First-principles data

HfNi4As2 (space group P42/mnm), (001) slab, slab thickness = 5.6 Å | PBE | mean distance to the nearest neighbour 2.386 Å | distance between the film's outermost nuclei 4.141 Å | shortest distance between two atoms 2.286 Å